Crystal	System	Functional	Remark	H(298 K) − ΣH(free reactants, 298 K) [kJ mol⁻¹]
complex of MoF5 with SiH3F produced in the gas-phase abstraction reaction between MoF6 and SiH3	2S+1 = 2	PBE0-D3(BJ)//ωB97X-D3(BJ)	not checked against measurements	-286.2
an intermediate of the gas-phase ligand exchange ScBr3 + AlCl3 → ScBr2Cl + AlBrCl2	singlet, with both the old and the new bonds	r2SCAN-D4//ωB97X-D3(BJ)	not checked against measurements	-157.0
intermediate of the gas-phase ligand exchange Cu(iPr-amd) + AlH(CH3)2 → CuH + Al(iPr-amd)(CH3)2	singlet, with both the old and the new bonds; iPr-amd: N,N'-diisopropylacetamidinate	ωB97M-V//ωB97X-D3(BJ)	not checked against measurements	-261.7
product complex of the gas-phase ligand exchange Pt(CH3)2(cod) + BH3 → PtH(CH3)(cod) + BH2CH3	singlet; cod: 1,5-cyclooctadiene	PBE0-D3(BJ)//ωB97X-D3(BJ)	not checked against measurements	-150.3
the reactant complex of the gas-phase oxidative addition Ru(CO)4 + NH3 → RuH(NH2)(CO)4	singlet	PW6B95-D3(BJ)//ωB97X-D3(BJ)	not checked against measurements	-79.5
the reactant complex of the gas-phase ligand exchange Al(CH3CH(CH3)O)(CH3)2 + SiH3N(CH3)2 → Al(CH3CH(CH3)O)(N(CH3)2)(CH3) + SiH3CH3	singlet	PW6B95-D3(BJ)//ωB97X-D3(BJ)	not checked against measurements	-106.5
product complex of the gas-phase protolysis ScCp3 + HI → ScCp2I + CpH	spin multiplicity 1	PBE0-D3(BJ)//ωB97X-D3(BJ)	not checked against measurements	-140.5
the reactant complex of the gas-phase abstraction Cu(iPr-amd) + OH → Cu(CH3CH(CH3)NC(CH3)NC(CH3)CH3) + H2O	doublet; iPr-amd: N,N'-diisopropylacetamidinate	ωB97M-V//ωB97X-D3(BJ)	not checked against measurements	-281.2
the product complex of the gas-phase reaction SiCl3(CH2CH2CH3) + Si(NH2)4 → SiCl2(NH2)(CH2CH2CH3) + SiCl(NH2)3	singlet; second reactant: a molecular model of an amino group; surface modeled: silicon nitride	r2SCAN-D4//ωB97X-D3(BJ)	not checked against measurements	-43.5
reactant complex of the gas-phase ligand exchange WH2Cp2 + Al(CH3)2Cl → WHCp2Cl + AlH(CH3)2	spin multiplicity 1	PW6B95-D3(BJ)//ωB97X-D3(BJ)	not checked against measurements	-96.9
product complex of the gas-phase protolysis Al(N(CH3)2)3 + HCl → Al(N(CH3)2)2Cl + HN(CH3)2	spin multiplicity 1	PW6B95-D3(BJ)//ωB97X-D3(BJ)	not checked against measurements	-205.9
reactant complex of the gas-phase reaction HfCpCl3 + Si(OH)(NH2)3 → Hf(OSi(NH2)3)Cl3 + CpH	singlet; second reactant: a molecular model of a silanol on nitride; surface modeled: silicon nitride	ωB97M-V//ωB97X-D3(BJ)	not checked against measurements	-108.0